Crystal & Space group & Theory & Density [g/cm³] & Energy above the convex hull of competing phases [meV/atom] & Atomization energy per atom [eV per atom] & Electronic DOS g(EF) [per eV per atom] \\
\hline
Cs₃Rh₈Te₈ & C2/m & PBE & 6.68 & 51 & 3.96 & 1.10 \\